Computed values

Crystal	System	Theory	Remark	Highest zone-center phonon frequency [cm-1]
hcp Cd	-	DFT (PBEsol)	without LO-TO splitting	118
rock-salt TaC	P = 16 GPa	CHGNet 0.3.0 (machine-learned potential)	without LO-TO splitting	287